{"formula": "B₅N₃PAs", "sg": "Imm2, No. 44", "case": "external pressure of 6 GPa", "xc": "mBJ", "theoretical band gap [eV]": 1.15}
{"formula": "ordered ZnYCuAs₁.₅P₀.₅", "sg": "Cm, No. 8", "xc": "DFT-HSE06", "theoretical band gap [eV]": 0.53}
{"formula": "AgCuGa₂Te₃S", "sg": "Cm, No. 8", "case": "+3% (001) biaxial strain", "xc": "HISS", "theoretical band gap [eV]": 0.80}
{"formula": "Cs₂Mg₂Si₂O₇", "sg": "P-31m, No. 162", "xc": "evGW@r²SCAN", "theoretical band gap [eV]": 7.82}
{"formula": "Ag₃NO₃S", "sg": "R3c, No. 161", "xc": "PBE0+SOC", "theoretical band gap [eV]": 3.57}
{"formula": "half-Heusler TiPtGe", "xc": "BEEF-vdW", "theoretical band gap [eV]": 0.83}
{"formula": "MnFe₂In₃", "sg": "Cmmm, No. 65", "xc": "PBEsol+DMFT", "theoretical band gap [eV]": 0.00}
{"formula": "BaNiRuGe₂", "sg": "F222, No. 22", "xc": "DFT-HSE06", "theoretical band gap [eV]": 0.00}
{"formula": "ordered Cs₁.₅Rb₀.₅NaAs", "sg": "P3m1, No. 156", "xc": "B3PW91", "theoretical band gap [eV]": 1.22}
{"formula": "SrMgS₂O₈", "sg": "P-3m1, No. 164", "xc": "DFT-HSE06", "theoretical band gap [eV]": 7.76}
{"formula": "YSc₂GaN₄", "sg": "Pmm2, No. 25", "xc": "DFT (LDA)", "theoretical band gap [eV]": 2.29}
{"formula": "GaBP₂", "sg": "P-4m2, No. 115", "case": "uniaxial strain ε = -0.5% along [001]", "xc": "DFT-HSE06", "theoretical band gap [eV]": 1.25}
{"formula": "MgLuNO", "sg": "Pmma", "xc": "DFT-HSE06", "theoretical band gap [eV]": 2.46}
{"formula": "aluminum orthoarsenate (AlAsO₄)", "sg": "I-4, No. 82", "xc": "HSE06@PBE", "theoretical band gap [eV]": 6.55}
{"formula": "Pt₂GeO₆", "sg": "C2/m, No. 12", "xc": "ωB97X", "theoretical band gap [eV]": 8.41}
{"formula": "VRh₂Cu", "sg": "Ama2, No. 40", "case": "fixed VRh₂Pt cell", "xc": "vdW-DF-cx", "theoretical band gap [eV]": 0.00}